{"compound": "Zn(C2H5)2 adsorbed on the (111) face of iridium with an existing adlayer of 3.1 acac/nm²", "system": "1.61 nm² cell, acac: acetylacetonate", "method": "rev-vdW-DF2", "remark": "this method missed its lab check on clean surfaces; it may split as it lands; the layer has a lower arrangement that the search missed; the search may have missed a lower arrangement of the layer", "E_ads (negative if bound) [eV]": -0.46}
{"compound": "amorphous oxide with a metal composition of In:Ga:Zn = 2:3:1", "system": "Ga atom (neighbours O at 1.81, 1.81, 1.84 and 1.86 Å; nearest metal Ga at 3.16 Å), pristine, quenched model 6", "method": "LAK ΔSCF on r²SCAN geometries", "remark": "not checked against measurements; a learned potential made the glass", "Ga 2p XPS binding energy shift vs. the mean over Ga atoms in the defect-free film [eV]": 0.12}
{"compound": "SiHI2* → SiHI* + I* on Ru/Si-terminated CsCl-type RuSi(110) with 14.4 Si/nm² preadsorbed", "system": "in-plane cell area 0.97 nm²", "method": "harmonic transition-state theory on optB88-vdW//rev-vdW-DF2", "remark": "the same calculation in rev-vdW-DF2 missed its lab check on clean surfaces' barriers; the surface itself rearranges", "log10 of the backward rate constant in site⁻¹ s⁻¹ at 300 °C and unit coverages": 7.2}
{"compound": "Co(tmeda)Cl2 + AlH(CH3)2 → CoH(tmeda)Cl + Al(CH3)2Cl ligand-transfer reaction in the gas phase", "system": "tmeda: tetramethylethylenediamine", "method": "ωB97X-D3(BJ)", "new Al–Cl bond length in the second product [angstrom]": 2.11, "MBO(Al–Cl) for the new bond in the second product": 1.14, "Hirshfeld charge on Al in the second product [e]": 0.58}
{"compound": "4H-silicon carbide", "system": "complex formed by a vacancy on the silicon sublattice and substitutional vanadium on the silicon site, 4H polytype, charge -2, spin 1/2, on the hexagonal site of Si and the quasi-cubic site of Si, about C1 symmetry, nucleus: Si with 4 C at 1.83 to 1.91 Å, 1.83 Å from the atom with the most spin, the higher in isotropic coupling's size of 2 such", "method": "r²SCAN on HSE06 geometries", "remark": "the ground state is unsure", "∫(ρ↑ − ρ↓) dV over the atom's Voronoi cell [electrons]": 0.006}
{"compound": "gaseous Zr(NMe2)3(OSiH3)⁻", "system": "doublet, anion of: tris(dimethylamido)(siloxo)zirconium", "method": "ωB97X-D3(BJ)", "remark": "the ion is at best metastable", "distance from the Zr centre to the nearest ligand N atom [angstrom]": 2.103, "max. central atom-ligand distance d(Zr-N) [angstrom]": 2.124, "zirconium–oxygen distance [angstrom]": 2.078, "minimum N-Zr-N angle [deg]": 99, "largest angle subtended at Zr by two N atoms [deg]": 130, "θ_min(N–Zr–O) [deg]": 96}
{"compound": "Si-Si scission by F⁻(aq) (Si model cluster: SiH(SiH3)2-SiH3)", "system": "microsolvated by 2 extra waters, 1 mol/L etchant, associative route", "method": "ωB97M-V/SMD//B3LYP-D4", "remark": "this method missed its lab check", "Gibbs free energy of the reactant complex relative to the separated reactants at 25 °C [kJ mol⁻¹]": 24.6, "Gibbs free energy of the first transition state (Si-F bond formation) relative to the separated reactants at 25 °C [kJ mol⁻¹]": 47.3, "relative Gibbs energy of intermediate 1 (adduct, 25 °C, separated reactants = 0) [kJ mol⁻¹]": 40.4, "G(TS2) − G(separated reactants) for the Si–Si bond-breaking step at 25 °C [kJ mol⁻¹]": 94.4, "relative Gibbs energy ΔG of INT2 (bond cleaved, incoming group bound to the central atom, 25 °C, separated reactants as zero) [kJ mol⁻¹]": 79.9, "free energy of the third transition state (Si–O bond forming, hydrogen transfer) with respect to the isolated reactants at 25 °C [kJ mol⁻¹]": 92.6}
{"compound": "gaseous MoCl4Br", "system": "name: bromotetrachloromolybdenum", "method": "G0W0@ωB97X-D3(BJ)//ωB97X-D3(BJ)", "remark": "not checked against measurements", "BE of occupied level 13 (levels counted from the highest, degeneracies grouped) [eV]": 14.2, "BE of occupied level 14 (levels counted from the highest, degeneracies grouped) [eV]": 14.3, "BE of occupied level 15 (levels counted from the highest, degeneracies grouped) [eV]": 14.4, "BE of occupied level 16 (levels counted from the highest, degeneracies grouped) [eV]": 14.9, "BE of occupied level 17 (levels counted from the highest, degeneracies grouped) [eV]": 24.5, "BE of occupied level 18 (levels counted from the highest, degeneracies grouped) [eV]": 24.7}
{"compound": "homogeneous gas-phase addition reaction Mo((CH3)3CN)2(N(CH3)2)2 + CH3OH → Mo((CH3)3CNH)((CH3)3CN)(N(CH3)2)2(CH3O)", "method": "ωB97X-D3(BJ)", "singlet TS entropy relative to isolated reactants (T = 298 K, p = 1 bar) [J/(mol K)]": -201.3, "ΔE_ZPE (singlet TS minus separated reactants) [kJ mol⁻¹]": -2.4}
{"compound": "(3OH + H2O)/AlN(0001) with one adsorbate on each top-layer Al", "system": "Zr atom (bonded to 4 Cl, and to 3 O of the surface) of intact adsorbed ZrCl4, coverage 1.00 × 10¹⁴ cm⁻²", "method": "r²SCAN+rVV10", "remark": "the slab has an unscreened polarization field; the surface is metastable, as it has a lower form; partly dissociated, with a bond stretched by over 18%; a bond of the surface opens", "smallest bonded Zr–Cl distance [angstrom]": 2.44, "maximum bond distance r_max(Zr–Cl) [angstrom]": 2.74, "min. Zr-O bond length (to surface) [angstrom]": 2.15, "Zr-O bond length to surface (max) [angstrom]": 2.31, "vertical position with respect to the top non-H surface atom prior to adsorption [angstrom]": 1.5}
{"compound": "H_O (one H on an O site) in amorphous In-Hf-Zn oxide with In:Hf:Zn = 3:1:2", "system": "charge: 0, H–In bonds: 1.89 Å and 2.30 Å, nearest O to H: 2.67 Å", "method": "DFT-r2SCAN", "remark": "a learned potential made the glass", "Bader charge on H [e]": -0.47}
{"compound": "monoclinic hafnium oxide", "system": "Ta_{Hf}–C_{O} pair, most favourable atomic arrangement for each defect charge", "method": "DD-r²SCAN", "remark": "not checked against measurements", "transition level ε(-/2-) measured from the VBM [eV]": 6.03, "linear pressure coefficient of ε(-1/-2) − E_VBM [meV/GPa]": 30, "pressure derivative of the (-1/-2) level depth below the conduction-band minimum [meV/GPa]": -22}
{"compound": "layered hexagonal GaN co-doped with 25 cat% Ca and 12.5 cat% Nb, held flat", "system": "relaxed lattice parameters and positions (zero stress), one Ga30Ca12Nb6N48 SQS, no configurational averaging", "method": "DFT-PBEsol", "remark": "not checked against measurements", "energy above the wurtzite phase [meV per formula unit]": 189.6}
{"compound": "amorphous-phase MgAl2O4", "system": "one Kr atom, at one cell's bottleneck, in a ring of 5 Al and 5 O atoms, centred 1.59 Å from the nearest atom of the undisturbed glass, closest contact Kr to O 2.54 Å", "method": "transition-state theory on r²SCAN+rVV10", "remark": "not checked against measurements; a learned potential made the glass; bonds of the glass change; a lower path may be missing; the top is approximate, as no saddle converged; uncertain by an order of magnitude or more; a real film may be far more permeable", "log₁₀[P/(mol m⁻¹ s⁻¹ Pa⁻¹)] (that cell, dilute gas, 25 °C)": -103.3, "log₁₀[P/(mol m⁻¹ s⁻¹ Pa⁻¹)] (that cell, dilute gas, 200 °C)": -70.5, "log₁₀[P/(mol m⁻¹ s⁻¹ Pa⁻¹)] (that cell, dilute gas, 400 °C)": -53.9}
{"compound": "Si2CN4", "space_group": "Aea2", "system": "Bi on C's site", "method": "DD-RSH-CAM", "remark": "this charge state isn't settled", "Bi–N nearest-neighbour bond length for charge -2 [angstrom]": 2.03, "Bi off-site displacement, q = -2 [angstrom]": 1.31, "Bi–N nearest-neighbour bond length for charge -3 [angstrom]": 2.01, "Bi off-site displacement, q = -3 [angstrom]": 1.04}
{"compound": "beta-gallium oxide", "system": "Li_{i}–C_{O} pair, charge 0, spin 1/2, on the O site with 4 Ga at a mean 2.01 Å, about C1 symmetry, nucleus: Ga with 5 O at 1.92 to 2.12 Å and 1 C at 2.23 Å, 2.23 Å from the atom with the most spin", "method": "PBEsol on HSE06 geometries", "remark": "this charge is never the stable one; the isotropic part lacks core polarization", "isotropic hyperfine parameter a(⁶⁹Ga) [MHz]": 309, "⁶⁹Ga anisotropic hyperfine parameter b (A∥ = a + 2b) [MHz]": 25.6}